{"compound": "Cu3 Ti4", "space_group": "P6/mmm", "method": "HSEsol", "D(E) averaged from about 0.4 eV below to about 0.4 eV above E_F [states/eV per atom]": 0.939}
{"compound": "Au1 Ba2 Cu1", "space_group": "Amm2", "system": "neutral V_Au, simulation box of 24 atoms", "method": "r²SCAN+D4", "D(E) averaged from about 0.4 eV below to about 0.4 eV above E_F [states/eV per atom]": 0.749}
{"compound": "Ag1 Al1 Mo3 Nb3", "space_group": "R3", "system": "neutral Ag_Mo, simulation box of 32 atoms", "method": "HSE06 hybrid DFT", "D(E) averaged from about 0.4 eV below to about 0.4 eV above E_F [states/eV per atom]": 0.682}
{"compound": "NaIrS2", "space_group": "P-3m1", "method": "HSEsol", "calculated band gap E_g [eV]": 2.15}
{"compound": "Se3 Te1 W2", "space_group": "Pm", "method": "SOGGA", "D(E) averaged from about 0.2 eV below to about 0.2 eV above E_F [states/eV per atom]": 0.177}
{"compound": "Al1 Ga1 Se3", "space_group": "C2/m", "system": "two-dimensional (2D) nanosheet, 2-layer slab", "method": "rev-vdW-DF2", "hole eff. mass (directional harmonic avg.) [m₀]": 2.164}
{"compound": "Ge1 O4 Zr1", "space_group": "P21/c", "system": "(010) surface, film thickness 7.0 Å", "method": "r2SCAN meta-GGA", "E_surf [J/m²]": 1.25}
{"compound": "Al2 O6 Sr1 Ti1", "space_group": "C2/c", "system": "(001) surface, film thickness 8.3 Å", "method": "AM05", "ionization potential (IP) [eV]": 5.71}
{"compound": "rock-salt SnSe", "system": "(110) surface, film thickness 10.5 Å", "method": "DFT (PBEsol)", "E_surf [J/m²]": 0.45}
{"compound": "Co2 Cu3 Hf3", "space_group": "P31m", "system": "Ir_Co, 1 of 6 replaced", "method": "DFT (PBEsol)", "energy of substitution [eV]": -0.48}
{"compound": "Nb2 Se2 Te4 W1", "space_group": "P3m1", "system": "neutral W_Te (site 4 of 4), 36-atom host supercell, chemical potentials taken from the elemental phases", "method": "TM", "remark": "doubtful: it includes the strain energy of another functional's geometry", "defect formation enthalpy ΔH_f [eV]": 3.90}
{"compound": "MgCdS2", "space_group": "Pmc21", "system": "(010) surface, 14.1 Å film", "method": "DFT-LDA", "conduction band minimum below the vacuum level [eV]": 4.48}
{"compound": "Au1 Rb1 Te1", "space_group": "P63/mmc", "system": "(11-20) surface, film thickness 7.0 Å", "method": "PET-OMat-S (machine-learned potential)", "E_surf [J/m²]": 0.13}
{"compound": "Pt1 Rh3", "space_group": "I4/mmm", "method": "HSEsol", "cell volume per atom [Å³/atom]": 13.6}
{"compound": "Y3Pd2Al7", "space_group": "R-3m", "method": "HSE06 hybrid DFT", "B_0 [GPa]": 97}
{"compound": "Ca1 Pt5 Y4", "space_group": "P4/mmm", "system": "(101) surface, film thickness 6.8 Å", "method": "HSE06 hybrid DFT", "work function [eV]": 3.52}